{"formula": "F2 H1 Li1", "sg": "R3̄m", "case": "oxygen substituting for fluorine, 1 of 16 replaced", "xc": "SevenNet-l3i5+D3(BJ) (machine-learned potential)", "substitution energy [eV]": 3.19}
{"formula": "Ge3 Ni4 Si1 Y2", "sg": "P4̄m2", "case": "neutral nickel vacancy (site 1 of 3), vs. pure elements, 30 atoms/cell", "xc": "r2SCAN", "formation energy [eV]": 1.21}
{"formula": "Ag4 Ga4 S5 Se3", "sg": "P1", "xc": "PBEsol", "formation energy [eV/atom]": -0.48}
{"formula": "V-Ir-Au compound V₆IrAu", "sg": "Pm3̄", "case": "neutral gold antisite on the vanadium site, 32-atom supercell", "xc": "r2SCAN", "mean outward shift of the defect site's first shell of neighbours [Å]": 0.036, "largest shift of a host atom [Å]": 0.171}